TiTa in Cmmm, +2.4% uniaxial strain along [100], other dimensions held by CHGNet 0.3.0 (machine-learned potential) (remark: without LO-TO splitting) => highest-frequency Γ mode without LO–TO splitting 132 cm^-1
H3 I1 Sr2 in P-3m1, under uniaxial strain of -2% in the [1-100] direction by PET-OMat-S (machine-learned potential) => E_strain 1.185 meV/atom, uniaxial stress (tension positive) -1.078 GPa
Al1 Ga1 In2 Se6 in Cm by MACE-MPA-0 (machine-learned potential) => VRH shear modulus G 17.16 GPa, VRH Young's modulus 45.77 GPa, ν_VRH 0.334, longitudinal wave speed c_L in a polycrystal 3.626 km s⁻¹, v_t (polycrystal) 1.812 km s⁻¹, θ_D from elastic constants 205.8 K
ScTaFe4 in P63mc by PBEsol (remark: doubtful: it includes the strain energy of another functional's geometry) => heat of formation -0.22 eV/atom
Co1 Cu2 in I4/mmm, +3.6% [001]/[100] shear strain by PBEsol => magnetic moment per atom 0.52 Bohr magnetons per atom
Al1 Ga2 In1 Sb4 in Pm, +1.6% isotropic strain within the (001) plane by PBE => E_strain 4.019 meV/atom
ScPbSbBr2 in P-6m2 by r²SCAN+rVV10 => calculated density 4.068 g/cm^3, average nearest-neighbor distance 2.976 Å, lattice parameter a 4.616 Å, c-axis lattice parameter 11.81 Å, ⟨d⟩ from the Sb site to its 3 NNs 2.665 Å
In3PSb2 in P3m1 by PBE => heat of formation -0.12 eV/atom